| Formula | Symmetry | Theory | Result |
|---|---|---|---|
| monoclinic Pt4Ge2Bi3 | C2/m, #12 | r2SCAN | ρλ along the worst axis 33.3 ×10⁻¹⁶ Ω m² |
| rock-salt thulium monoantimonide | - | r2SCAN+rVV10 | G-modulus 44.8 GPa; modulus of elasticity in tension 111 GPa; Poisson ratio 0.24; D_calc 8.58 g/cm3; bulk modulus (K) 69.7 GPa; universal anisotropy factor A_U 1.1 |